Calculated properties

We ran hybrid DFT (HSE06) on Nb3N2 (space group Immm) (temperature: 300) (remark: without scattering by electrons; metallic, and in good metals electrons carry most of the heat; the lattice part leaves out scattering by electrons, so may be too high) and found that its largest eigenvalue of the κ$_{l}$ tensor at 300 K (HSE06 + BTE) is 32.48 W m⁻¹ K⁻¹, its Tr(κ$_{L}$)/3 of the isotope-pure crystal at 300 K from the phonon Boltzmann equation with HSE06 is 26.23 W m⁻¹ K⁻¹, its lattice thermal conductivity along the a axis at 300 K from the Boltzmann transport equation with HSE06 is 27.32 W m⁻¹ K⁻¹, its b-axis lattice thermal conductivity at 300 K (HSE06, phonon BTE) is 18.34 W m⁻¹ K⁻¹ and its HSE06 lattice thermal conductivity κ$_{lat}$ in the c direction at 300 K from the phonon Boltzmann equation is 32.48 W m⁻¹ K⁻¹.
When RuSn (space group P213) (temperature: 300) is calculated with hybrid DFT (HSE06), the largest eigenvalue of the κ$_{l}$ tensor at 300 K (HSE06 + BTE) is 7.41 W m⁻¹ K⁻¹, the Tr(κ$_{L}$)/3 of the isotope-pure crystal at 300 K from the phonon Boltzmann equation with HSE06 is 7.75 W m⁻¹ K⁻¹, the 4-phonon scattering normalised by total scattering for heat-transporting modes at 300 K (phonon Boltzmann equation, HSE06 hybrid DFT) is 4.0 %, the HSE06 BTE mean free path Λ$_{50}$ at 50% thermal conductivity accumulation at 300 K is 29.3 nm, the lattice thermal conductivity along the a axis at 300 K from the Boltzmann transport equation with HSE06 is 7.41 W m⁻¹ K⁻¹ and the b-axis lattice thermal conductivity at 300 K (HSE06, phonon BTE) is 7.41 W m⁻¹ K⁻¹.
When cubic perovskite cesium calcium fluoride (space group Pm$\bar{3}$m) (temperature: 300) is calculated with hybrid DFT (HSE06), the largest eigenvalue of the κ$_{l}$ tensor at 300 K (HSE06 + BTE) is 2.79 W m⁻¹ K⁻¹, the Tr(κ$_{L}$)/3 of the isotope-pure crystal at 300 K from the phonon Boltzmann equation with HSE06 is 2.80 W m⁻¹ K⁻¹, the 4-phonon scattering normalised by total scattering for heat-transporting modes at 300 K (phonon Boltzmann equation, HSE06 hybrid DFT) is 19.8 %, the HSE06 BTE mean free path Λ$_{50}$ at 50% thermal conductivity accumulation at 300 K is 4.2 nm, the lattice thermal conductivity along the a axis at 300 K from the Boltzmann transport equation with HSE06 is 2.79 W m⁻¹ K⁻¹ and the b-axis lattice thermal conductivity at 300 K (HSE06, phonon BTE) is 2.79 W m⁻¹ K⁻¹.
When tetragonal Be$_{2}$CuGaSe$_{4}$ (space group I$\bar{4}$) (temperature: 300) is calculated with hybrid DFT (HSE06), the largest eigenvalue of the κ$_{l}$ tensor at 300 K (HSE06 + BTE) is 14.37 W m⁻¹ K⁻¹, the Tr(κ$_{L}$)/3 of the isotope-pure crystal at 300 K from the phonon Boltzmann equation with HSE06 is 14.72 W m⁻¹ K⁻¹, the HSE06 four-phonon scattering fraction for heat-carrying modes at 300 K is 8.8 %, the HSE06 BTE mean free path Λ$_{50}$ at 50% thermal conductivity accumulation at 300 K is 263.9 nm, the lattice thermal conductivity along the a axis at 300 K from the Boltzmann transport equation with HSE06 is 14.37 W m⁻¹ K⁻¹ and the b-axis lattice thermal conductivity at 300 K (HSE06, phonon BTE) is 14.37 W m⁻¹ K⁻¹.
When monoclinic O$_{5}$SbV (space group C2/c) (temperature: 300) is calculated with hybrid DFT (HSE06), the largest eigenvalue of the κ$_{l}$ tensor at 300 K (HSE06 + BTE) is 5.38 W m⁻¹ K⁻¹, the Tr(κ$_{L}$)/3 of the isotope-pure crystal at 300 K from the phonon Boltzmann equation with HSE06 is 4.27 W m⁻¹ K⁻¹, the 4-phonon scattering normalised by total scattering for heat-transporting modes at 300 K (phonon Boltzmann equation, HSE06 hybrid DFT) is 27.4 %, the HSE06 BTE mean free path Λ$_{50}$ at 50% thermal conductivity accumulation at 300 K is 9.7 nm, the lattice thermal conductivity along the a axis at 300 K from the Boltzmann transport equation with HSE06 is 4.33 W m⁻¹ K⁻¹ and the b-axis lattice thermal conductivity at 300 K (HSE06, phonon BTE) is 3.26 W m⁻¹ K⁻¹.
When cadmium metagermanate ilmenite (space group R$\bar{3}$) is calculated with hybrid DFT (HSE06), the largest eigenvalue of the κ$_{l}$ tensor at 300 K (HSE06 + BTE) is 9.06 W m⁻¹ K⁻¹.
When monoclinic CuHgMn$_{2}$O$_{6}$ (space group C2/m) (temperature: 300) is calculated with hybrid DFT (HSE06) (remark: without scattering by spins), the largest eigenvalue of the κ$_{l}$ tensor at 300 K (HSE06 + BTE) is 47.98 W m⁻¹ K⁻¹, the Tr(κ$_{L}$)/3 of the isotope-pure crystal at 300 K from the phonon Boltzmann equation with HSE06 is 27.10 W m⁻¹ K⁻¹, the lattice thermal conductivity along the a axis at 300 K from the Boltzmann transport equation with HSE06 is 17.60 W m⁻¹ K⁻¹, the b-axis lattice thermal conductivity at 300 K (HSE06, phonon BTE) is 47.98 W m⁻¹ K⁻¹ and the HSE06 lattice thermal conductivity κ$_{lat}$ in the c direction at 300 K from the phonon Boltzmann equation is 9.32 W m⁻¹ K⁻¹.
When rhombohedral AlSe$_{3}$Si (space group R$\bar{3}$) (temperature: 300, grain: 20) is calculated with HSE06+D3, the largest eigenvalue of the κ$_{l}$ tensor at 300 K (HSE06 + BTE) is 14.20 W m⁻¹ K⁻¹, the Tr(κ$_{L}$)/3 of the isotope-pure crystal at 300 K from the phonon Boltzmann equation with HSE06 is 10.66 W m⁻¹ K⁻¹, the 4-phonon scattering normalised by total scattering for heat-transporting modes at 300 K (phonon Boltzmann equation, HSE06 hybrid DFT) is 4.0 %, the HSE06 BTE mean free path Λ$_{50}$ at 50% thermal conductivity accumulation at 300 K is 65.4 nm, the lattice thermal conductivity along the a axis at 300 K from the Boltzmann transport equation with HSE06 is 14.20 W m⁻¹ K⁻¹ and the b-axis lattice thermal conductivity at 300 K (HSE06, phonon BTE) is 14.20 W m⁻¹ K⁻¹.
When cubic Cd$_{6}$O$_{8}$Pd (space group Fm$\bar{3}$m) (temperature: 300) is calculated with hybrid DFT (HSE06), the largest eigenvalue of the κ$_{l}$ tensor at 300 K (HSE06 + BTE) is 4.69 W m⁻¹ K⁻¹, the Tr(κ$_{L}$)/3 of the isotope-pure crystal at 300 K from the phonon Boltzmann equation with HSE06 is 4.74 W m⁻¹ K⁻¹, the 4-phonon scattering normalised by total scattering for heat-transporting modes at 300 K (phonon Boltzmann equation, HSE06 hybrid DFT) is 10.0 %, the HSE06 BTE mean free path Λ$_{50}$ at 50% thermal conductivity accumulation at 300 K is 53.5 nm, the lattice thermal conductivity along the a axis at 300 K from the Boltzmann transport equation with HSE06 is 4.69 W m⁻¹ K⁻¹ and the b-axis lattice thermal conductivity at 300 K (HSE06, phonon BTE) is 4.69 W m⁻¹ K⁻¹.
We ran hybrid DFT (HSE06) on Mg3MoN4 (space group Pmn21) and found that its largest eigenvalue of the κ$_{l}$ tensor at 300 K (HSE06 + BTE) is 41.68 W m⁻¹ K⁻¹.
Experiment gives FeSi (P213) a thermal conductivity of 10.1 W/(m K) (293 K). When epsilon-iron monosilicide (temperature: 300) is calculated with hybrid DFT (HSE06), the largest eigenvalue of the κ$_{l}$ tensor at 300 K (HSE06 + BTE) is 34.11 W m⁻¹ K⁻¹, the Tr(κ$_{L}$)/3 of the isotope-pure crystal at 300 K from the phonon Boltzmann equation with HSE06 is 35.50 W m⁻¹ K⁻¹, the 4-phonon scattering normalised by total scattering for heat-transporting modes at 300 K (phonon Boltzmann equation, HSE06 hybrid DFT) is 2.7 %, the HSE06 BTE mean free path Λ$_{50}$ at 50% thermal conductivity accumulation at 300 K is 50.8 nm, the lattice thermal conductivity along the a axis at 300 K from the Boltzmann transport equation with HSE06 is 34.11 W m⁻¹ K⁻¹ and the b-axis lattice thermal conductivity at 300 K (HSE06, phonon BTE) is 34.11 W m⁻¹ K⁻¹.
We ran HSE06+D3 on tetragonal OTeZr (space group P4/nmm) (temperature: 300) and found that its largest eigenvalue of the κ$_{l}$ tensor at 300 K (HSE06 + BTE) is 15.58 W m⁻¹ K⁻¹, its Tr(κ$_{L}$)/3 of the isotope-pure crystal at 300 K from the phonon Boltzmann equation with HSE06 is 11.73 W m⁻¹ K⁻¹, its 4-phonon scattering normalised by total scattering for heat-transporting modes at 300 K (phonon Boltzmann equation, HSE06 hybrid DFT) is 3.4 %, its HSE06 BTE mean free path Λ$_{50}$ at 50% thermal conductivity accumulation at 300 K is 42.4 nm, its lattice thermal conductivity along the a axis at 300 K from the Boltzmann transport equation with HSE06 is 15.58 W m⁻¹ K⁻¹ and its b-axis lattice thermal conductivity at 300 K (HSE06, phonon BTE) is 15.58 W m⁻¹ K⁻¹.